CoIr2Zr in P4/mmm, tetragonal, (100) biaxial strain, ε = -1.2%
functional: DFT (LDA)
volume: 14 Å³ per atom